Calculated properties

An ordered monolayer of the alcohol C8H18O (R-OH → RO* + ½ H2, R = octyl) on pristine (111) facet of Al (1-molecule cell, 4.84 molecules/nm²) was studied in rev-vdW-DF2 (remark: not checked against measurements), where its substrate workfunction (WF) before SAM deposition equals 4.30 eV.
An ordered monolayer of the carboxylic acid C5H10O2 (R-COOH → RCOO* + ½ H2, R = butyl) on theta-TaN(0001) terminated by Ta (2-molecule cell, 5.38 molecules/nm²) was studied in optB88-vdW on rev-vdW-DF2 geometries (remark: not checked against measurements; noisy by about 0.05 eV), where its substrate workfunction (WF) before SAM deposition equals 5.26 eV.
An ordered monolayer of the alcohol C4H10O (R-OH → RO* + H*, R = butyl, H* on a surface anion) on bare RuO2(110) (5.1 molecules per nm², 2 per cell) was studied in BEEF-vdW on rev-vdW-DF2 geometries (remark: not checked against measurements; r2SCAN+rVV10's magnetism here may be an artefact), where its substrate workfunction (WF) before SAM deposition equals 5.78 eV.
An ordered monolayer of the phosphonic acid C6H2F5O3P (R-PO(OH)2 → RPO3H* + ½ H2, R = pentafluorophenyl) on pristine (110) facet of Ta (2-molecule cell, 4.35 molecules/nm²) was studied in optB88-vdW on rev-vdW-DF2 geometries (remark: not checked against measurements; noisy by about 0.05 eV), where its substrate workfunction (WF) before SAM deposition equals 4.99 eV.